As measured, Ag2CO3 (P21/m) has a formation enthalpy of -506.14 kJ/mol (298 K).
Task: estimate the hybrid DFT (HSE06) result for monoclinic silver carbonate.
Answer: formation energy -0.79 eV per atom

Task: estimate the r²SCAN+rVV10 result for ordered Mg0.5Hg0.5Se0.5S0.5 (space group R3m).
Answer: formation energy -0.88 eV per atom